* InAlP2 (space group P3m1, no. 156): HSE06 volume per atom 23 Å3/atom
* Sn4Si3C (space group P3m1, no. 156), +0.75% (0001) biaxial strain: MACE-MPA-0 (machine-learned potential) volume per atom 25 Å3/atom
* Na2CdS2 (space group P3m1, no. 156): MS2 volume per atom 22 Å3/atom
* CaPdTe (space group F-43m): PET-OMat-S (machine-learned potential) volume per atom 25 Å3/atom
* La3P2Te (space group Immm): PBEsol volume per atom 29 Å3/atom
* LaAg3In2 (space group Cmmm, no. 65): optB88-vdW volume per atom 23 Å3/atom
* B5N3AsP (space group Amm2, no. 38): GFN1-xTB (tight binding) volume per atom 10 Å3/atom
* Ge2STe (space group Cm, no. 8), +0.5% (100) biaxial strain: SevenNet-l3i5 (machine-learned potential) (remark: doubtful: it relaxed to a cell whose proportions differ from the given one's by over 8%) volume per atom 25 Å3/atom
* Ta2W2Mo (space group C2/m, no. 12): LDA volume per atom 16 Å3/atom
* KAu2PSe4 (space group I222, no. 23), 1.5 GPa: PBEsol volume per atom 25 Å3/atom
* Sn3GeO8 (space group P-4m2, no. 115), 5 GPa: SevenNet-l3i5 (machine-learned potential) volume per atom 13 Å3/atom
* Ba2ZrTiSe6 (space group Fm-3m, no. 225): MACE-MPA-0 (machine-learned potential) volume per atom 28 Å3/atom